| Formula | System | Functional | Remark | Minimum vacancy–zirconium separation after structural relaxation [Å] | Minimum vacancy–oxygen separation after structural relaxation [Å] | Minimum vacancy–hafnium separation after structural relaxation [Å] | Nearest Zr distance from the moved O, relaxed geometry [Å] | Nearest N distance from the moved O, relaxed geometry [Å] |
|---|---|---|---|---|---|---|---|---|
| short-circuited capacitor of orthorhombic Pca2_1 Hf0.5Zr0.5O2(001) with ZrN(001) electrodes | 8 cation planes thick, ordered alloy, rock-salt ZrN strained to fit the film, abrupt single-domain model, polarization counted from cubic fluorite, polarized from bottom to top, with one O moved from the film's outermost layer into the electrode at the bottom interface, one per 53 Å², neutral cell | r²SCAN+rVV10 | not checked against measurements; the defect may be spread over several sites | 2.44 | 1.85 | 1.89 | 1.99 | 2.34 |